Computed values

## O vacancy with added N near the interface of nitrided SiO2 on the polar faces of 4H-SiC, 0.9 Å inside the nitrided a-SiO2 layer from interface 1, the (0001) Si face of 4H-SiC
HSE06 results
remark: one site in one model; shallow levels aren't counted; its rebonding leaves an atom further out short of a bond
most stable defect charge state at the valence-band edge of 4H-SiC: 1 e
q at E_F = E_CBM (4H-SiC): -1 e